Compound; Case; Functional; Remark; Result
SiC (4H polytype, (0001) surface, one OH bound to each top Si); reaction O-H* + Hf(NEtMe)4 → O-Hf(NEtMe)3* + HNEtMe (Hf(NEtMe)4 = tetrakis(ethylmethylamido)hafnium), 1.80 nm² surface unit cell; r2SCAN+rVV10; on the hexagonally stacked one of this polytype's two terraces; "H-N distance at the transition state (a bond that the reaction forms) 1.36 Å; Hf-O distance at the transition state (a bond that the reaction forms) 3.49 Å; O-H distance at the transition state (a bond that the reaction breaks) 1.17 Å; Hf-N distance at the transition state (a bond that the reaction breaks) 2.15 Å; lower bound on the transition state's imaginary frequency 677 cm-1; zero-point correction to the transition-state energy (relative to the separated reactants) -0.02 eV"
(2×2) oxygen-covered Ru(0001) surface (¼ ML in threefold hcp sites); full inhibitor layer of butanethiol (bound by BuSH → C4H9S* + ½ H2), A = 1.76 nm², θ = 5.7 molecules nm⁻²; RPBE//r2SCAN+rVV10; r2SCAN+rVV10 missed its lab check on layers' densities and losses; mean reaction energy per molecule -0.13 eV
bare W(110); "bis(tert-butylimido)bis(dimethylamido)molybdenum adsorbed on a full inhibitor layer of butanethiol (bound by BuSH → C4H9S* + ½ H2; 6.1 per nm²), less one molecule per cell,, 1.48 nm² cell, gas at 10 Pa"; transition-state theory on optB88-vdW//r2SCAN+rVV10; "not checked against measurements; the reference layer relaxed to a lower form; with estimated vibrations"; log10 of the equilibrium fractional coverage by the intact molecule, ignoring reactions (250 °C) -6.6
methylated amorphous SiO2 (a model of SiOCH), with 2.8 Si-CH3 and 1.4 OH per nm², carrying the product of O-H* + Mo(cht)(CO)3 → O-Mo(CO)3(cht·H)*; reaction Mo(CO)3(cht·H)* + H2 → MoH(CO)3(cht·H)* + H* (with that H on an atom that held the fragment), 1.45 nm² surface unit cell; ωB97M-V//r2SCAN+rVV10; "not checked against measurements; a higher saddle may lie on the way; one patch of a glass that a learned potential made; the precursor's own reaction is doubtful; the slab may have a lower form"; "activation barrier (from the adsorbed state) 1.29 eV; transition-state energy (relative to the separated reactants) 1.21 eV"
clean Co(0001); "reaction [C2H5O]* + MoCl5 → Cl* + [C2H5O]MoCl4* at a full inhibitor layer of ethanol (bound by EtOH → C2H5O* + ½ H2; 5.4 per nm²), less one molecule per cell,, 1.47 nm² surface unit cell, gas-phase pressure of 10 Pa"; transition-state theory on r2SCAN+rVV10; "not checked against measurements; from a constrained structure, not a true saddle; the product can fall back, so it assumes a further step that takes 1 s; the reference layer relaxed to a lower form; with estimated vibrations"; "log10 of the net rate per site in s⁻¹, ignoring competing reactions (250 °C) 0.6; log10 of the net rate per site in s⁻¹, ignoring competing reactions (400 °C) 1.8; log10 of the net rate per site in s⁻¹, ignoring competing reactions (550 °C) 1.5"
clean Cu(110); reaction Ru(tmm)(CO)3 → Ru(CO)3* + tmm* (Ru(tmm)(CO)3 = tricarbonyl(trimethylenemethane)ruthenium), 1.08 nm² surface unit cell; RPBE//r2SCAN+rVV10; "r2SCAN+rVV10 missed its lab check on barriers; a higher saddle may lie on the way; crowded by its periodic images; the adsorbed molecule has a nearly broken bond"; activation barrier (from the adsorbed state) 0.31 eV
a-HfO2 with a surface OH coverage of 6.7 per nm²; "reaction O-H* + HfCp(OMe)3 → O-Hf(OMe)3* + CpH (HfCp(OMe)3 = (cyclopentadienyl)trimethoxohafnium) at a full inhibitor layer of (dimethylamino)trimethylsilane (bound by SiMe3(NMe2) + H* → SiC3H9* + C2H7N; 2.5 per nm²), less one molecule per cell,, 1.19 nm² surface unit cell"; r2SCAN+rVV10; "not checked against measurements; one patch of a glass that a learned potential made"; "transition-state energy (relative to the separated reactants) -0.67 eV; activation barrier (from the adsorbed state) 0.95 eV; shift of the transition-state energy by the inhibitor (inhibited less uninhibited surface, each at its best site) 0.99 eV; reaction energy (from the separated reactants to the adsorbed products) -2.33 eV; reaction energy (from the separated reactants to the separated products) -1.81 eV"
clean Mo(110); "reaction MoF6 → MoF4* + F* + F* at a full inhibitor layer of butylphosphonic acid (bound by BuPO3H2 → PC4H10O3* + ½ H2; 5.9 per nm²), 1.54 nm² surface unit cell, gas-phase pressure of 10 Pa"; transition-state theory on optB88-vdW//r2SCAN+rVV10; "not checked against measurements; a higher saddle may lie on the way; an inhibitor lifts off the surface, over an unknown barrier; each molecule is taken to wait as the bound ion; from a constrained structure, not a true saddle; includes a rearrangement of the surface; the adsorbed precursor is ionized, so this holds only at about one per cell; the inhibitors move aside, over an unknown barrier; the product can fall back, so it assumes a further step that takes 1 s; the top may be a constrained point on the way into the layer; with estimated vibrations"; "log10 of the net rate per site in s⁻¹, ignoring competing reactions (250 °C) -31.9; log10 of the net rate per site in s⁻¹, ignoring competing reactions (400 °C) -26.3; log10 of the net rate per site in s⁻¹, ignoring competing reactions (550 °C) -23.7"